Calculated properties

r2SCAN+rVV10 gives Cs2Mg3SnP4 in Ibam, orthorhombic a density of 3.48 g/cm³, an energy above competing phases of -30 meV/atom and a cohesive energy of 3.18 eV/atom.

LDA gives Zr3Al3C5 in P63/mmc, hexagonal a formation energy of -0.62 eV/atom.

When WS2 (P63/mmc) is measured, the band gap is 1.35 eV (indirect). r2SCAN+rVV10 predicts that 2H-tungsten disulphide (ISPIN = 1) has a computed band gap of 1.22 eV.

r2SCAN+rVV10 predicts that Cs2(NO2)(NO3) in Ima2, orthorhombic has a shear modulus of 10 GPa and a Young's modulus of 26 GPa.

r²SCAN gives NbNiB3 in Cmcm an elongation of the equilibrium shape of 1.07, a flatness of the equilibrium shape of 1.1, a mean surface energy of the equilibrium shape of 1.908 J/m², a formation energy of a 5 nm particle of -0.401 eV per atom and a sphericity of the equilibrium shape of 0.90.

r²SCAN predicts that quartz-type BAsO4 in P3121 has a computed least direct gap of 5.28 eV.

r²SCAN gives Nb6Si5 in Ibam, orthorhombic a bulk modulus of 197 GPa.

r2SCAN+rVV10 gives Pb31WSe32 in Fmm2, orthorhombic a density of 8.26 g/cm³, an energy above competing phases of 50 meV/atom, a cohesive energy of 3.60 eV/atom and a states at Fermi level of 0.11 per eV per atom.

r²SCAN gives NdCuAl in P-62m, hexagonal a density of 6.36 g/cm³, an energy above competing phases of -12 meV/atom and a states at Fermi level of 0.63 per eV per atom.

r²SCAN predicts that LaZrPt (101) in Pnma, orthorhombic has a surface energy of 1.06 J/m2.

r2SCAN+D4 predicts that Bi3Te4 in R-3m has a formation energy of -0.19 eV/atom.

r2SCAN+rVV10 predicts that the (001) surface of CrO(PO4) in P4/n has an ionization potential of 7.66 eV.